{"compound": "Cu2Te", "space_group": "F-43m, cubic", "method": "DFT-PBE", "mean density of states in a window of roughly ±0.2 eV centred on EF [states/eV per atom]": 0.259, "mean Fermi speed [10⁵ m/s]": 4.688}
{"compound": "LaNi4Cu", "space_group": "P-6m2", "method": "DFT-PBE", "mean density of states in a window of roughly ±0.2 eV centred on EF [states/eV per atom]": 0.930, "spin polarization near EF [%]": -46.66, "maximum local spin moment [μ_B]": 0.226}
{"compound": "MoTaSe4", "system": "two-dimensional crystal, +2% uniaxial strain in its plane, at right angles to a shortest lattice vector", "method": "LDA (VWN)", "mean density of states in a window of roughly ±0.2 eV centred on EF [states/eV per atom]": 0.572}
{"compound": "Zn2MgSe3", "space_group": "Immm, orthorhombic", "method": "PBE+D3", "remark": "doubtful", "mean density of states in a window of roughly ±0.2 eV centred on EF [states/eV per atom]": 0.108}
{"compound": "MoW2Zr", "space_group": "P2/m, monoclinic", "method": "PW91", "mean density of states in a window of roughly ±0.2 eV centred on EF [states/eV per atom]": 0.773, "mean Fermi speed [10⁵ m/s]": 5.022}
{"compound": "FePdCo2", "space_group": "P21/m, monoclinic", "method": "DFT-r2SCAN", "mean density of states in a window of roughly ±0.2 eV centred on EF [states/eV per atom]": 0.823, "spin polarization near EF [%]": -69.17, "maximum local spin moment [μ_B]": 2.953}
{"compound": "CsCl-type AuLi", "method": "DFT-r2SCAN", "mean density of states in a window of roughly ±0.2 eV centred on EF [states/eV per atom]": 0.226}
{"compound": "SnPdPtSi", "space_group": "Pmc21, orthorhombic", "system": "-1% biaxial strain in the (010) plane", "method": "DFT-PBEsol", "mean density of states in a window of roughly ±0.2 eV centred on EF [states/eV per atom]": 0.255, "energy difference ΔE with respect to the unstrained lattice [meV/atom]": 2.025, "average in-plane stress (tensile positive) [GPa]": -1.858}
{"compound": "AuCuSn2", "space_group": "Imm2", "system": "-1.5% uniaxial strain along [010], other dimensions held", "method": "optB88-vdW", "mean density of states in a window of roughly ±0.2 eV centred on EF [states/eV per atom]": 0.338, "energy difference ΔE with respect to the unstrained lattice [meV/atom]": 2.030, "applied uniaxial stress (σ > 0 for tension) [GPa]": -2.113}
{"compound": "NiRu", "space_group": "P4/mmm, tetragonal", "system": "+3% uniaxial strain along [100], other dimensions held", "method": "DFT-r2SCAN", "mean density of states in a window of roughly ±0.2 eV centred on EF [states/eV per atom]": 1.270, "mean Fermi speed [10⁵ m/s]": 4.003, "energy difference ΔE with respect to the unstrained lattice [meV/atom]": 12.61, "applied uniaxial stress (σ > 0 for tension) [GPa]": 10.78}
{"compound": "Ni6MgAlC2", "space_group": "P4/mmm", "method": "DFT-PBE", "mean density of states in a window of roughly ±0.2 eV centred on EF [states/eV per atom]": 0.556}
{"compound": "SnAgGa3", "space_group": "R3m, rhombohedral", "method": "SCAN", "mean density of states in a window of roughly ±0.2 eV centred on EF [states/eV per atom]": 0.336}